Simulation summary

SiHI on Si-terminated CoSi2(111) by rev-vdW-DF2 → shortest Si–Co bond length between adsorbate and surface 2.25 angstrom, shortest adsorbate-surface Si-Si bond length 2.42 angstrom, Si-H bond length of the adsorbed species 1.50 angstrom, Si-I bond length of the adsorbed species 2.48 angstrom